DFT results

With r²SCAN, we obtain for NbGeO₄ in Cmmm, no. 65 (1 + 1 superlattice) a mean Nb–neighbor distance (6 nearest neighbors) of 2.043 Å.